Task: estimate the r²SCAN, with a whole hole result for orthorhombic Ca3B7C13 in Pmm2 (element: B, hole: whole).
Answer: B K-edge E0 (first inflection, FCH) 187.5 eV, B K-edge first-peak energy with a full core hole 188.0 eV, σ_abs at the first B K-edge XAS peak (FCH) 1.972 Mb and B K-edge XAS energy at maximum intensity, E_max (FCH) 195.7 eV